1. Mn⁴⁺-doped Cs2SiF6 at 2 GPa: our DFT code and PySCF (periodic CASCI) ²E doublet excited-state energy 1.793 eV, Stokes shift of the ⁴T_2 state 0.422 eV, optical emission energy 1.793 eV
2. Cr(III) impurity center in a Cs2NaInCl6 host: embedded-cluster CASCI(3,5) on r2SCAN orbitals ²E doublet excited-state energy 1.728 eV, Stokes shift of the ⁴T_2 state 0.336 eV, optical emission energy 1.020 eV